Computed values

- (11-20)-oriented CdMgSSe surface (P3m1), 4.2 Å film: GGA-PBEsol ionization potential (IP) 6.3 eV
- CsAuH3 (I4/mmm), (100) surface, 6.2 Å film: HSEsol ionization potential (IP) 6.0 eV